Simulation summary

amorphous gallium zinc oxide with an atomic Ga:Zn ratio of 1:2, Zn atom (bonded to 5 O; 2.16 Å from the defect) at an O vacancy holding two H (charge +2; as one H on metal and a hydroxyl; the missing O was bonded to 1 Ga and 3 Zn; nearest metals Zn at 1.7 Å, Zn at 2.0 Å, Zn at 2.9 Å, Ga at 3.0 Å and Zn at 3.1 Å)
functional: r2SCAN
remark: not checked against measurements; a learned potential made the glass; includes a lasting rearrangement of the glass; without the cell's charged background, about 0.2 eV higher per unit of positive charge; with the core hole its sign may differ
initial-state Zn 1s binding-energy shift (relative to its element's mean in the defect-free film): 0.01 eV
initial-state Zn 1s binding-energy shift (relative to the same atom without the defect): 0.58 eV

amorphous gallium zinc oxide with an atomic Ga:Zn ratio of 1:5, Zn atom (bonded to 4 O; 3.19 Å from the defect) at interstitial H (charge +1; as a hydroxyl; nearest metals Zn at 2.4 Å, Zn at 2.5 Å, Zn at 2.5 Å, Zn at 2.6 Å and Zn at 2.8 Å)
functional: r2SCAN
remark: not checked against measurements; a learned potential made the glass; includes a lasting rearrangement of the glass; without the cell's charged background, about 0.2 eV higher per unit of positive charge; with the core hole its sign may differ
initial-state Zn 1s binding-energy shift (relative to its element's mean in the defect-free film): -0.06 eV
initial-state Zn 1s binding-energy shift (relative to the same atom without the defect): -0.24 eV